First-principles data

LiAl2PN4 in Pmn2_1, no. 31 / r2SCAN / mass density: 3.11 g/cc / E_coh per atom: 5.23 eV atom⁻¹
Cu2WO4 in Cmc21 / r2SCAN / mass density: 6.83 g/cc / energy relative to competing phases: 35 meV per atom / E_coh per atom: 5.38 eV atom⁻¹
Y2CrB6 in Pbam / r2SCAN / mass density: 5.11 g/cc / energy relative to competing phases: 35 meV per atom / E_coh per atom: 6.07 eV atom⁻¹ / N(EF): 0.23 per eV per atom
Ba2Nb2O5N in Pmma / r2SCAN / mass density: 6.65 g/cc / energy relative to competing phases: 5 meV per atom / E_coh per atom: 6.43 eV atom⁻¹ / N(EF): 0.19 per eV per atom
ThB2O5 in P3_121, no. 152 / r2SCAN / mass density: 7.01 g/cc / energy relative to competing phases: -13 meV per atom / E_coh per atom: 7.26 eV atom⁻¹; vs measured: ThB2O5 (monoclinic, C2/m): density 5.502 g/cm³ (calculated from lattice constants, X-ray)
BaZr4N6 in P2/c, no. 13 / revTPSS / mass density: 5.70 g/cc
TiV2C in Cmcm / r2SCAN / mass density: 5.87 g/cc / energy relative to competing phases: 85 meV per atom / E_coh per atom: 5.85 eV atom⁻¹ / N(EF): 0.69 per eV per atom
MnW4(NO)(N3)23 in P1 / r2SCAN+rVV10 / mass density: 2.77 g/cc / energy relative to competing phases: 671 meV per atom / E_coh per atom: 4.45 eV atom⁻¹